DFT results

[r²SCAN+D3(BJ)] ZrSnS3Se (P3m1): orientationally averaged effective hole mass (harmonic average) = 0.342 m₀
[rev-vdW-DF2] SiO2 (Cc), -1.2% uniaxial strain along [010] (remark: doubtful): orientationally averaged effective hole mass (harmonic average) = 2.604 m₀
[DFT (LDA)] MgZn4O5 (R3m), +4.5% biaxial strain in the (0001) plane: orientationally averaged effective hole mass (harmonic average) = 0.477 m₀
[DFT-PBEsol] Pb6SSe2Te3 (C2/m, monoclinic), +1.2% biaxial strain in the (001) plane (remark: doubtful): orientationally averaged effective hole mass (harmonic average) = 0.111 m₀
[DFT-PBEsol] MgZnSc4Se8 (F-43m), -3% biaxial strain in the (001) plane: orientationally averaged effective hole mass (harmonic average) = 0.323 m₀, E_strained − E_unstrained = 9.899 meV per atom, half-trace of the in-plane stress tensor (compression negative) = -2.237 GPa
[DFT (LDA)] HfZrSe4, sheet (remark: doubtful: the gap is so narrow that the bands may be inverted): orientationally averaged effective hole mass (harmonic average) = 0.152 m₀
[DFT (r2SCAN)] NaBiTi2O6 (C2/m), -1% biaxial strain in the (100) plane (remark: doubtful): orientationally averaged effective hole mass (harmonic average) = 1.852 m₀
[DFT-PBEsol] In2AlN3 (P3m1, trigonal): orientationally averaged effective hole mass (harmonic average) = 0.143 m₀, G_Hill = 64.15 GPa, polycrystalline Young's modulus (Hill) = 168.7 GPa, C11 = 250.4 GPa, C12 = 101.4 GPa
[DFT (r2SCAN)] SnGeSi2O8 (P1) (remark: doubtful): orientationally averaged effective hole mass (harmonic average) = 6.058 m₀
[DFT-PBEsol] MgZn7O8 (Cm, monoclinic), +3% uniaxial strain along [100], other dimensions held: orientationally averaged effective hole mass (harmonic average) = 0.495 m₀, E_strained − E_unstrained = 6.379 meV per atom, applied uniaxial stress (σ > 0 for tension) = 6.063 GPa
[DFT-PBEsol] ZrTiSeS3O2, sheet: orientationally averaged effective hole mass (harmonic average) = 0.287 m₀
[GFN1-xTB (tight binding)] W3MoS8 (Imm2, orthorhombic), +1.6% biaxial strain in the (010) plane: orientationally averaged effective hole mass (harmonic average) = 0.924 m₀